compound; space group; system; functional; remark; me* [m_e]
ordered Cs0.5Rb1.5PdH4; P-4, tetragonal; at p = 1 GPa; DFT-LDA; -; 1.01
RbIBr2; R-3m; -; DFT-LDA; -; 0.74
Mg5SnS4Te2; P3m1; -; DFT-LDA; -; 1.04
Mn2GeI6; C2/m, monoclinic; -; MVS; -; 1.29
carbon dioxide; P42/mnm, tetragonal; -; DFT-LDA; -; 1.16
Tl2SCl4Br2; I4/mmm; on the lattice of Cs2SCl4Br2; GGA-PBEsol; -; 0.56
NaHCl2; Pnnm; +4.5% uniaxial strain along [010], other dimensions held; GGA-PBEsol; -; 0.42
LaCu2BiS4; P2/m, monoclinic; -; r²SCAN; doubtful; 0.26
Cs4CdZnSn2; C2/m; -; GGA-PBEsol; -; 0.49
Na4SrTe2F2; P4/mmm, tetragonal; -; DFT-LDA; -; 0.35
C6H2B2Cl2Se4; P-1; at 2 GPa; rVV10; -; 1.06
MgZn3STe3; Amm2; -2% uniaxial strain along [100]; BLYP; doubtful: the differences between the cells may be largely numerical noise or rounding; 0.10
RbLi2BrCl2; Immm, orthorhombic; -1.6% [010] uniaxial strain; r²SCAN+rVV10; -; 0.41
BeCd3SeTe3; Amm2, orthorhombic; -; HSE; -; 0.13
NaSrSbCl6; P312, trigonal; -; BLYP; -; 1.42
Ga2ScAlO6; C2/m, monoclinic; lattice parameters set to Lu2ScAlO6 values; r²SCAN; -; 0.32